First-principles data

With DFT-PBEsol, we obtain for ordered Mg0.5Cd0.5 (Amm2, no. 38) an average distance from Mg to its 12 nearest neighbors of 3.080 Å. With DFT-PBE, we obtain for Pd2Pt2Cd8MgZn3 (Fmm2) an average distance from Mg to its 12 nearest neighbors of 2.959 Å.